Calculated properties

NaSr4GeSe4 [P-4] by r²SCANh -> magnetic moment 0.00 μB/atom
Tb2Ni2Al [Immm] by r2SCAN meta-GGA (remark: 4f moments left out) -> magnetic moment 0.00 μB/atom
Na3Ca12Bi4Se3Br9 [Pm-3n] by HSEsol -> magnetic moment 0.00 μB/atom
TbZr2Te4 [C2/m] by r2SCAN meta-GGA (remark: 4f moments left out) -> magnetic moment 0.00 μB/atom
Mo5SiAs2 [I4/mcm] by r2SCAN meta-GGA -> magnetic moment 0.00 μB/atom
Tc3Ni [P63/mmc] by r2SCAN meta-GGA -> magnetic moment 0.00 μB/atom
15R-silicon carbide [R3m] by r2SCAN meta-GGA -> magnetic moment 0.00 μB/atom
Ga16Al15Si2As31 [P1] by r2SCAN meta-GGA -> magnetic moment 0.00 μB/atom
α-Bi2O2(SeO3) [Aem2] by r²SCAN+rVV10 -> magnetic moment 0.00 μB/atom
LaZn3N3 [P6_3/mmc] by HSE06 hybrid DFT -> magnetic moment 0.00 μB/atom
Ni3Zr8N8S8 [R-3m] by r2SCAN meta-GGA -> magnetic moment 0.16 μB/atom
PbSb2Te4 [R-3m] by r²SCAN+rVV10 -> magnetic moment 0.00 μB/atom
VCr2B4 [Immm] by r2SCAN meta-GGA -> magnetic moment 0.00 μB/atom
Ba2MgH6 [P6_3mc] by r²SCAN+rVV10 -> magnetic moment 0.00 μB/atom
Pb3O4 [P21/c] by r2SCAN meta-GGA -> magnetic moment 0.00 μB/atom
Ni(HF2)3 [P-1] by r²SCAN+U (remark: the magnetic order is undecided) -> magnetic moment 0.00 μB/atom
tin dioxide [C2/m] by HSE06 hybrid DFT -> magnetic moment 0.00 μB/atom
Bi23MoAs8Se24 [Cm] by r²SCAN+rVV10 (remark: the magnetic order is undecided) -> magnetic moment 0.05 μB/atom
V3ReC3 [I-43m] by r2SCAN meta-GGA -> magnetic moment 0.00 μB/atom
Na4PtO2(OH)2 [Cmmm] by r²SCAN+rVV10 -> magnetic moment 0.00 μB/atom
KBa2Mo2ReO12 [C2/c] by r2SCAN meta-GGA -> magnetic moment 0.00 μB/atom
MnFeCo2 [P4/nmm] by r2SCAN meta-GGA -> magnetic moment 0.00 μB/atom
(NH4)3Ti4O6F7 [C2] by r²SCAN+rVV10 -> magnetic moment 0.00 μB/atom
ordered CdIn1.25Ga0.75S4 [R-3m] by r2SCAN meta-GGA -> magnetic moment 0.00 μB/atom